First-principles data

When gaseous Ta(SH)4 (name: tetrakis(sulfanyl)tantalum) is calculated with ωB97M-V//ωB97X-D3(BJ) (remark: a ground state's spin is unsure; spin-contaminated), the E(anion, optimized) − E(anion, neutral geometry) is -0.25 eV.

When the gas-phase DEA reaction TeHCl + e⁻ → TeH⁻ + Cl is calculated with B2GP-PLYP-D3(BJ)//ωB97X-D3(BJ) (remark: not checked against measurements), the thermodynamic threshold (T = 0 K) is 0.47 eV.

When an O atom (bonded to 2 Ga and 1 Zn; 3.34 Å from the defect) at interstitial H (charge -1; as a hydroxyl; nearest metals Zn at 2.4 Å, Zn at 2.5 Å, Ga at 2.8 Å, Ga at 2.9 Å and Zn at 2.9 Å) in a-InGaZnO (In:Ga:Zn = 1:3:6) is calculated with DFT (r2SCAN) (remark: such values missed their lab check; a learned potential made the glass; it may ionize in a larger cell; metals trap two of the electrons, and in HSE06 such forms are almost never as stable as charge +1), the nuclear quadrupole coupling constant C_Q of ¹⁷O is 4.77 MHz and the quadrupole asymmetry parameter η is 0.62.

When the reaction O-H* + Ru(EtCp)(NC4H4) → O-Ru(EtCp)* + pyrrole (Ru(EtCp)(NC4H4) = (ethylcyclopentadienyl)(pyrrolyl)ruthenium) at a full inhibitor layer of (dimethylamino)trimethylsilane (bound by SiMe3(NMe2) + H* → SiC3H9* + C2H7N; 0.7 per nm²) on methylated amorphous SiO₂ with 2.8 Si-CH₃/nm² and 1.4 OH/nm² (model of SiOCH) (surface cell area 1.45 nm², p = 10 Pa) is calculated with transition-state theory on HSE06-D3(BJ)//r2SCAN+rVV10 (remark: not checked against measurements; from a constrained structure, not a true saddle; one patch of a glass that a learned potential made; the slab may have a lower form; the true top may be higher; with estimated vibrations), the Arrhenius parameter Ea for the rate constant from the adsorbed state at 250 °C is 1.15 eV, the decadic logarithm of the rate coefficient in s⁻¹ for reaction out of the adsorbed state at 250 °C is 0.8 and the log10 of the reaction probability per impingement at T = 250 °C is -14.9.

We ran optB88-vdW//r2SCAN+rVV10 on the reaction RuCp2 → Ru(C5H5)* + C5H5* (RuCp2 = bis(cyclopentadienyl)ruthenium) on bare Pt(111) slab (in-plane cell area 1.07 nm²) (remark: r2SCAN+rVV10 missed its lab check on barriers; a higher saddle may lie on the way; its electronic state is in doubt) and found that its ETS relative to the separated reactants is -1.64 eV.

When the aqueous cleavage of the Si-N bond of Si(NH2)3-NH2 (a cluster model of silicon nitride) by two HF (3 further explicit waters, etchant at 1 mol/L, its parts already together, associative path) is calculated with B3LYP-D4/C-PCM (remark: this method missed its lab check; ωB97M-V's Si-N barriers are far below those from measured etch rates), the Gibbs free energy rise ΔG (25 °C, between the two barrier-defining points of ωB97M-V) is 32.8 kJ mol⁻¹.

We ran HSE06 on r2SCAN+rVV10 geometries on Sn₃Ba₄O₁₀ (space group No. 139) and found that its theoretical bandgap is 3.23 eV.

When adsorbed HBr on Al-terminated Al₃Ta(110) is calculated with rev-vdW-DF2, the change in zero-point vibrational energy (ZPVE) upon adsorption is 0 eV, the net QTAIM charge on the adsorbate is -0.13 e, the ΔΦ (after minus before adsorption) at one adsorbate per 1.4 nm² is 0.23 eV and the highest-frequency harmonic mode of the adsorbate is 2035 1/cm.

When an O vacancy with added F near the interface of orthorhombic Hf0.5Zr0.5O2(100) on amorphous SiO2 (0.3 Å from interface 1, on the orthorhombic Hf₀.₅Zr₀.₅O₂ side) is calculated with TASK (remark: one site in one model; a metastable level in HSE06; the same calculation in HSE06 missed its lab check), the thermodynamic transition level (0/-1) with respect to the valence band maximum of orthorhombic Hf₀.₅Zr₀.₅O₂ is 5.15 eV.

We ran ωB97X-D3(BJ) on gaseous Mo(cod)⁻ (doublet, anion of: (1,5-cyclooctadiene)molybdenum) (remark: a ground state's spin is unsure) and found that its zero-point energy is 4.873 eV.

When HCO* → CO* + H* on the Si-terminated NbSi₂(101̄2) surface is calculated with RPBE//rev-vdW-DF2 (remark: not checked against measurements), the ΔE_rxn (species adsorbed separately) is -0.54 eV.

We ran rev-vdW-DF2 on CH₂COH on Ir(111) and found that its net QTAIM charge on the adsorbate is 0.02 e, its ΔΦ (after minus before adsorption) at one adsorbate per 1.03 nm² is -0.55 eV and its highest-frequency harmonic mode of the adsorbate is 3477 1/cm.

We ran rev-vdW-DF2 on the reaction RhCp(CO)2* + H* → Rh(CO)2* + CpH* on Rh(211) (remark: the saddle is only one stage's, and another may be higher; DFT didn't follow the whole path) and found that its Rh-C bond length in the transition state (breaking bond) is 2.56 angstrom, its length of the forming C-H bond in the transition state is 1.54 angstrom, its magnitude of the TS imaginary frequency with the slab atoms held fixed is 823 1/cm, its net Bader charge of the adsorbate at the transition state is -0.41 e and its ZPE correction to the forward barrier is 0.00 eV.

When tetragonal (P42/nmc) HfO₂ doped with Sc on 6.25% of the cation sites, with compensating vacancies on 1.56% and uncompensated vacancies on 1.56% of the O sites (no applied stress, one SQS realization with cell contents Hf₃₀Sc₂O₆₂) is calculated with hybrid DFT (HSE06) (remark: not checked against measurements; the tetragonal cell is distorted, and is tetragonal only on average), the shortest cell edge in the pseudocubic setting is 5.063 angstrom, the middle pseudocubic lattice parameter is 5.094 angstrom and the longest pseudocubic lattice constant is 5.166 angstrom.

When the reaction OH(surface) + HBr(g) → Br(surface) + H2O(g) on rearranged hydroxylated hexagonal La₂O₃(0001) surface with OH groups, after substitution of Br for 0.8 OH per nm² (1.20 nm² slab cell) is calculated with rev-vdW-DF2//r2SCAN+rVV10 (remark: not checked against measurements), the integral reaction energy at this coverage, averaged from zero coverage is -1.48 eV.

We ran PBEsol + Boltzmann transport with a constant mean free path on Na2PdH2 (space group I4/mmm) (r2SCAN structure) (remark: the same calculation in r2SCAN missed its lab check; so anisotropic that a polycrystal's value can lie far from the mean) and found that its ordinary low-field Hall coefficient RH for B ∥ a at 295 K (negative for electrons) is -32.4 ×10⁻¹⁰ m³/C, its low-field ordinary Hall coeff. (295 K, B ∥ c, n-type negative) is -12.0 ×10⁻¹⁰ m³/C and its orientationally averaged weak-field ordinary Hall coefficient at 295 K is -25.6 ×10⁻¹⁰ m³/C.

We ran ωB97M-V//PBE0-D3(BJ) on the gas-phase reaction Pt(CH2CHCH2)2 → PtH(CH2CHCH2) + CH2CCH2 (remark: this method missed its lab check on main-group barriers; the saddle lies below the separated products; a bond opens before this saddle, over an unknown barrier) and found that its ΔH‡_298 (single step) is 131.5 kJ mol⁻¹.

We ran DFT (r2SCAN) on a defect pair of a Si antisite on the C site and a vanadium dopant on a Si site in 4H-carborundum (space group No. 186) (4H polytype, charge +2, Cs symmetry, local vibrational mode: the 4th highest of 5, mostly of atoms other than the defect's Si, in a phonon gap) and found that its kinetic energy distribution (KED) fraction for one carbon atom 1.92 Å from the defect's silicon is 0.32, its mode kinetic energy fraction on the larger contributor of 2 nearby C atoms is 0.19 and its modal KE fraction (nearby C, lower value of 2) is 0.16.

When an interstitial O₂ molecule in a-InGaZnO of composition In:Ga:Zn = 2:3:1 (void-edge site that at charge 0 holds end-on triplet O₂, distal O not bonded to a metal, proximal O 2.21 Å from Zn, EF at the conduction band bottom, measured against gas-phase O₂) is calculated with DFT (r2SCAN) (remark: a learned potential made the glass; not checked against measurements, and a related check on crystals missed; without dispersion; one site in one model), the formation energy at charge 0 is 1.38 eV, the formation energy at charge -1 is 0.42 eV and the formation energy at charge -2 is 0.05 eV.

We ran transition-state theory on r2SCAN+rVV10 on the reaction BuSH → SH* + C4H9* (BuSH = butanethiol) on TiN (100), bare (surface cell area 1.16 nm², p = 10 Pa) (remark: this method missed its lab check on sticking probabilities; the product can fall back, so it assumes a further step that takes 1 s; with estimated vibrations) and found that its log10 of the site-normalised net rate (s⁻¹) at 150 °C, parallel reactions not considered is 1.0, its log10 of the site-normalised net rate (s⁻¹) at 250 °C, parallel reactions not considered is 0.8, its log10 of the site-normalised net rate (s⁻¹) at 350 °C, parallel reactions not considered is -0.6 and its log10 of the site-normalised net rate (s⁻¹) at 450 °C, parallel reactions not considered is -2.3.

When the gas-phase reaction CoCp(CO)2 + Si(NH2)4 → Co(NH2)(CO)2 + Si(NH2)3(cyclo[CHCHCHCHCH]) (second reactant: a molecular model of an amino group; surface modeled: silicon nitride) is calculated with transition-state theory with Eckart tunneling on ωB97M-V//ωB97X-D3(BJ) (remark: not checked against measurements; another of the model's groups binds in the highest saddle, which may lie too low; needs a change of spin, so may be far slower), the decadic logarithm of the infinite-pressure rate coefficient in cm³ s⁻¹ molecule⁻¹ for the triplet route at 100 °C is -36.0, the decadic logarithm of the infinite-pressure rate coefficient in cm³ s⁻¹ molecule⁻¹ for the triplet route at 200 °C is -31.3, the decadic logarithm of the infinite-pressure rate coefficient in cm³ s⁻¹ molecule⁻¹ for the triplet route at 300 °C is -28.5 and the decadic logarithm of the infinite-pressure rate coefficient in cm³ s⁻¹ molecule⁻¹ for the triplet route at 400 °C is -26.5.

When ZnNi₂La₂ (space group No. 71) (structure optimized with r2SCAN, axes chosen so that c > b > a) is calculated with LAK + Boltzmann transport with a constant mean free path (remark: the same calculation in r2SCAN missed its lab check), the effective carrier density derived from the magnitude of the averaged Hall coefficient at 295 K is 7.75 ×10²² cm⁻³ and the 295 K Hall mobility per nm of MFP is 0.477 cm2/V·s.

We ran RPBE//rev-vdW-DF2 on nickel adlayer on NiSi(111) with mixed Ni/Si termination (slab cell with a surface area of 1.16 nm²) (remark: not checked against measurements; lies above a mixture of thinner and denser layers in rev-vdW-DF2; may be far too high, as forms that rebuild the surface were set aside) and found that its mean energy of formation per adsorbate from Ni(s) at 10.4 per nm² is -0.19 eV.

When an In atom (neighbours O at 2.04, 2.12, 2.18, 2.25, 2.26 and 2.60 Å; nearest metal In at 3.14 Å; 5.74 Å from the defect) at an O vacancy (charge +1; the missing O was bonded to 1 In and 3 Zn; nearest metals Zn at 1.9 Å, Zn at 2.4 Å, In at 2.4 Å, Zn at 2.5 Å and In at 3.3 Å) in amorphous indium zinc oxide with an atomic In:Zn ratio of 2:1 is calculated with LAK on r2SCAN geometries (remark: a learned potential made the glass; this form is never the stable one in HSE06), the s-projected atomic spin population (PAW sphere) is 0.002 electrons, the p-orbital spin population in the atom's PAW sphere is 0.001 electrons and the d component of the site-projected spin magnetisation (PAW sphere) is 0.001 electrons.

When the transition state of the gas-phase reaction MoOF4 + SiH(NH2)3 → MoH(O)F3 + SiF(NH2)3 (singlet path; second reactant: a molecular model of a hydride on nitride; surface modeled: silicon nitride) is calculated with ωB97X-D3(BJ) (remark: another of the model's groups binds in the highest saddle, which may lie too low), the magnitude of the imaginary vibrational frequency is 136 1/cm, the bond length d_Mo–Si of the additional bond between the two reacting species is 2.78 angstrom, the bond order (Mayer) of the additional Mo···Si bonding interaction between the reactants is 0.25, the bond length d_Mo–N of the additional bond between the two reacting species is 2.28 angstrom, the bond order (Mayer) of the additional Mo···N bonding interaction between the reactants is 0.51 and the net charge of the first reactant fragment from Hirshfeld population analysis is -0.28 e.

When the reaction (EtCp)* → cyclo[C(CHCH3)CHCHCHCH]* + H* on Si-terminated IrSi(011) (axes b < a < c) is calculated with harmonic transition-state theory on optB88-vdW//rev-vdW-DF2 (remark: the same calculation in rev-vdW-DF2 missed its lab check on barriers), the log₁₀ of the forward rate constant kf (s⁻¹) at 200 °C is 8.7, the log₁₀ of the forward rate constant kf (s⁻¹) at 300 °C is 9.3, the log₁₀ of the forward rate constant kf (s⁻¹) at 400 °C is 9.8 and the log₁₀(k_−1/s⁻¹), reverse step, per site with θ = 1 for each reacting adsorbate, T = 300 °C is 8.4.

When a C atom (in C8H21N2Si; bonded to 3 H and C; one of 6 alike) of reacted SiH2(NHtBu)2 (split into C8H21N2Si (on Si and Ti) and H (on Si)) on bare C54-TiSi2(001) (coverage 0.64 per nm²) is calculated with RPBE ΔSCF on r2SCAN+rVV10 geometries (remark: not checked against measurements; the thin slab distorts; the surface is metastable, as it has a lower form; other products may be lower; the hole is probably overscreened in this small cell), the core-level C 1s binding-energy shift (relative to C bonded to 3 H and C in gaseous SiH2(NHtBu)2, after adding the adsorbate-free surface's work function) is -1.20 eV.

We ran r2SCAN + a Boltzmann size-effect model on B2 RhMg (J ∥ [001] on (110), single crystal, Fuchs-Sondheimer-type diffuse surfaces with p = 0) (remark: not checked against measurements; its bulk resistivity comes from a calculation that missed its lab check) and found that its electrical resistivity as a 5 nm thin film at 295 K is 9.25 micro-ohm cm, its electrical resistivity as a 10 nm thin film at 295 K is 6.99 micro-ohm cm and its electrical resistivity as a 20 nm thin film at 295 K is 5.67 micro-ohm cm.

We ran B2GP-PLYP-D3(BJ)//ωB97X-D3(BJ) on gaseous Mo(NH2)3 (name: triamidomolybdenum) (remark: not checked against measurements) and found that its VIE is 8.05 eV, its adiabatic ionisation potential (AIP) is 6.61 eV and its electron affinity (vertical) is 0.08 eV.

We ran DFT (PBEsol) on wurtzite AlN with La on 33.3% of the cation sites ((0001) film at +3% biaxial strain, one quasi-random Al32La16N48 cell) (remark: not checked against measurements) and found that its static dielectric constant perpendicular to c at fixed strain is 17.59 and its κ33 (static, fixed strain) is 19.93.

When carbon incorporated at one Si lattice site 4.6 Å beneath the NiSi₂(111) surface (Si-terminated) (C moves off-site on relaxation) is calculated with RPBE on rescaled rev-vdW-DF2 geometries (remark: the same calculation in rev-vdW-DF2 missed its lab check on pure metals; a whole plane shifted sideways, so it may depend on the slab's size), the substitution energy of C for Si (C referenced to gas-phase CH₄ minus 2 H₂, Si to solid Si) is 5.18 eV.

When O-site Cl in amorphous In-Ga mixed oxide ([In]:[Ga] = 2:1) (EF = EC, relative to ½Cl₂ and ½O₂, O site with In neighbors at 2.08, 2.14, 2.15 and 2.40 Å in the pristine host) is calculated with hybrid DFT (HSE06) (remark: a learned potential made the glass; not checked against measurements; one site in one model), the formation energy at charge +1 is 2.25 eV.